Computed values

compound	symmetry	method	remark	formation energy [eV atom⁻¹]
Hf₂PdN	No. 166	r²SCAN+rVV10	-	-1.27
CdAlPS	R3m	PBEsol	-	-0.63
CsRbZn2I6	Cm	HSE06	-	-1.21
Ba₂CuO₃	No. 71	MACE-MPA-0 (machine-learned potential)	-	-2.07
Cs2PbMnBr6	P-3m1	LDA	doubtful: it includes the strain energy of another functional's geometry	-1.39
NaAlS2	R-3m	RPA@r²SCAN	-	-1.55
TiNb2Sb	P42/mmc	optB88-vdW	doubtful: it includes the strain energy of another functional's geometry	-0.25
YZnP	No. 187	PBEsol	-	-0.90
CsKBaMnBr₆	No. 156	HSE06	-	-1.90
Rb2InScS4	P-3m1	LDA	-	-1.46
MgCd₃Se₂S₂	No. 35	LDA	-	-0.80
FrBiBr₆	No. 148	PBEsol	-	-0.84
Hf₃Zr	No. 187	r2SCAN	-	0.00
Mg₅ZnS₂Se₂Te₂	No. 1	PET-OMAD-S (machine-learned potential)	-	-1.03
InGa2P3	C2/m	PBEsol	-	-0.21
Pd₃CuAg₂O₆	No. 10	r2SCAN	-	-0.48
AuPdSn	No. 216	N12	-	-0.11
CdAl₃N	No. 221	RPA@r²SCAN	doubtful: it includes the strain energy of another functional's geometry	0.14
Ag2HgSnS4	I-42m	r²SCAN+D3(BJ)	-	-0.35
CrGe₂	No. 139	RPA@r²SCAN	-	0.06
K₂TaNb₅O₁₆	No. 1	r2SCAN	-	-2.85
In3BAl2Sb6	Pmm2	HSE06	-	-0.05
Tl4O4Cl2IBr	Fmm2	rev-vdW-DF2	doubtful: it includes the strain energy of another functional's geometry	-0.77
AuAlTe₂	No. 166	PBEsol	-	-0.14